Calculated properties

Compound	System	Theory	Remark	Result
InGaZnO4:Pb (R3m) at a doping concentration of 7.7×10²⁰ cm⁻³ (6.25% of Ga replaced)	gallium and zinc occupying different crystal layers, neutral dopant superlattice, r2SCAN cell parameters of the undoped host, SOC excluded	r²SCAN	not checked against measurements; its carriers are neither clearly free nor bound	VBM energy of the doped crystal relative to the pristine VBM, after alignment at the host cores 0.010 eV; spectral weight PKm(k) of the valence band edge state 97 %; proportion of the VBM wavefunction residing on Pb 0.0 %; spin splitting at the top of the valence band (E_minority − E_majority) 0.008 eV
F-43m InSb host with calcium incorporated at 3.12% of the indium lattice positions (4.5×10²⁰ cm⁻³)	periodically repeated neutral impurity, at the pure host's r2SCAN+rVV10 lattice constants, SOC not included	HSE06 on r2SCAN geometries	not checked against measurements	VBM energy of the doped crystal relative to the pristine VBM, after alignment at the host cores 0.032 eV; spectral weight PKm(k) of the valence band edge state 97 %; proportion of the VBM wavefunction residing on Ca 1.1 %; doping-induced conduction band edge shift (aligned at the host cores) 0.102 eV; fraction of spectral weight preserved at the conduction band edge 90 %; Ca character of the CBM 0.1 %
Pb-doped β-Ga2O3 (C2/m, 1.67% of Ga sites substituted, 6.3×10²⁰ cm⁻³)	charge-neutral periodic doping, site bonded to 6 oxygen atoms, cell fixed to the undoped r2SCAN lattice, dopant site symmetry m, no spin-orbit interaction	LAK on r2SCAN geometries	not checked against measurements; another form is close in energy, and other methods may prefer it	VBM energy of the doped crystal relative to the pristine VBM, after alignment at the host cores -0.006 eV; spectral weight PKm(k) of the valence band edge state 97 %; proportion of the VBM wavefunction residing on Pb 0.1 %; spin splitting at the top of the valence band (E_minority − E_majority) 0.013 eV
4H-SiC (P63mc) with V on 2.78% of the Si sites (1.3×10²¹ cm⁻³)	periodic array of neutral dopants, site beside 4 C (quasi-cubic), at the undoped r2SCAN lattice, site symmetry m, no spin-orbit coupling	LAK on r2SCAN geometries	not checked against measurements; another form is close in energy, and other methods may prefer it	VBM energy of the doped crystal relative to the pristine VBM, after alignment at the host cores -0.085 eV; spectral weight PKm(k) of the valence band edge state 93 %; proportion of the VBM wavefunction residing on V 1.4 %; spin splitting at the top of the valence band (E_minority − E_majority) 0.004 eV
2H-WSe2 (P63/mmc) with Tc on 4.17% of the W sites (6.7×10²⁰ cm⁻³)	bulk layered crystal, periodic array of neutral dopants, at the undoped r2SCAN+rVV10 lattice, site symmetry mm2, no spin-orbit coupling	LAK on r2SCAN+rVV10 geometries	not checked against measurements; another form is close in energy, and other methods may prefer it	VBM energy of the doped crystal relative to the pristine VBM, after alignment at the host cores -0.045 eV; spectral weight PKm(k) of the valence band edge state 92 %; proportion of the VBM wavefunction residing on Tc 5.7 %; spin splitting at the top of the valence band (E_minority − E_majority) 0.057 eV; doping-induced conduction band edge shift (aligned at the host cores) -0.020 eV; fraction of spectral weight preserved at the conduction band edge 85 %
GaAlAs2 (P-4m2) with Zn on 3.12% of the Ga sites (3.4×10²⁰ cm⁻³)	ordered alloy, periodic array of neutral dopants, at the undoped r2SCAN lattice, no spin-orbit coupling	LAK on r2SCAN geometries	not checked against measurements	VBM energy of the doped crystal relative to the pristine VBM, after alignment at the host cores 0.061 eV; spectral weight PKm(k) of the valence band edge state 94 %; proportion of the VBM wavefunction residing on Zn 2.1 %; doping-induced conduction band edge shift (aligned at the host cores) 0.038 eV; fraction of spectral weight preserved at the conduction band edge 97 %; Zn character of the CBM 0.3 %
Zn_In-substituted γ-InSe (R3m) at an Zn fraction of 6.25% on the In site, 1.1×10²¹ cm⁻³	layered bulk, q = 0 dopants in a periodic supercell, site adjacent to 3 Se and 1 In on the −z side of its layer, cell fixed at the host r2SCAN+rVV10 lattice, dopant site 3m, spin-orbit coupling not included	LAK on r2SCAN+rVV10 geometries	not checked against measurements; another form is close in energy, and other methods may prefer it	VBM energy of the doped crystal relative to the pristine VBM, after alignment at the host cores 0.182 eV; spectral weight PKm(k) of the valence band edge state 92 %; proportion of the VBM wavefunction residing on Zn 2.4 %; spin splitting at the top of the valence band (E_minority − E_majority) 0.153 eV; doping-induced conduction band edge shift (aligned at the host cores) 0.088 eV; fraction of spectral weight preserved at the conduction band edge 96 %
F-43m InSb host with selenium incorporated at 3.12% of the antimony lattice positions (4.5×10²⁰ cm⁻³)	periodically repeated neutral impurity, at the pure host's r2SCAN+rVV10 lattice constants, SOC not included	LAK on r2SCAN geometries	not checked against measurements	VBM energy of the doped crystal relative to the pristine VBM, after alignment at the host cores -0.066 eV; spectral weight PKm(k) of the valence band edge state 97 %; proportion of the VBM wavefunction residing on Se 1.0 %; doping-induced conduction band edge shift (aligned at the host cores) -0.180 eV; fraction of spectral weight preserved at the conduction band edge 88 %; Se character of the CBM 2.1 %
InGaZnO4:Nb (R3m) at a doping concentration of 4.9×10²⁰ cm⁻³ (4% of Ga replaced)	crystalline, Ga and Zn in distinct layers, ordered neutral dopants, lattice constants fixed at pristine r2SCAN values, dopant site symmetry m, SOC neglected	LAK on r2SCAN geometries	not checked against measurements	VBM energy of the doped crystal relative to the pristine VBM, after alignment at the host cores -0.011 eV; spectral weight PKm(k) of the valence band edge state 91 %; proportion of the VBM wavefunction residing on Nb 0.1 %; doping-induced conduction band edge shift (aligned at the host cores) 0.006 eV; fraction of spectral weight preserved at the conduction band edge 99 %; Nb character of the CBM 0.3 %
ZnSe (F-43m) with 6.25% of the Zn atoms replaced by Al (1.4×10²¹ cm⁻³)	neutral dopants in a periodic supercell, undoped r2SCAN lattice parameters, without SOC	HSE06 on r2SCAN geometries	not checked against measurements	VBM energy of the doped crystal relative to the pristine VBM, after alignment at the host cores -0.127 eV; spectral weight PKm(k) of the valence band edge state 96 %; proportion of the VBM wavefunction residing on Al 0.3 %; doping-induced conduction band edge shift (aligned at the host cores) -0.210 eV; fraction of spectral weight preserved at the conduction band edge 99 %; Al character of the CBM 3.5 %
crystalline Si3Ge (P-4m2) with 3.8×10²⁰ cm⁻³ of Bi impurities at 3.12% Ge-site occupancy	ordered alloy, periodic dopants in charge state q = 0, undoped lattice parameters from r2SCAN, w/o SOC	LAK on r2SCAN geometries	not checked against measurements	VBM energy of the doped crystal relative to the pristine VBM, after alignment at the host cores -0.012 eV; spectral weight PKm(k) of the valence band edge state 100 %; proportion of the VBM wavefunction residing on Bi 1.4 %; doping-induced conduction band edge shift (aligned at the host cores) -0.149 eV; fraction of spectral weight preserved at the conduction band edge 84 %; Bi character of the CBM 9.2 %
2H-MoS2 (P63/mmc) with V on 3.12% of the Mo sites (5.8×10²⁰ cm⁻³)	bulk layered crystal, periodic array of neutral dopants, at the undoped r2SCAN+rVV10 lattice, no spin-orbit coupling	HSE06 on r2SCAN+rVV10 geometries	not checked against measurements	VBM energy of the doped crystal relative to the pristine VBM, after alignment at the host cores 0.129 eV; spectral weight PKm(k) of the valence band edge state 96 %; proportion of the VBM wavefunction residing on V 5.0 %; doping-induced conduction band edge shift (aligned at the host cores) 0.034 eV; fraction of spectral weight preserved at the conduction band edge 99 %; V character of the CBM 1.1 %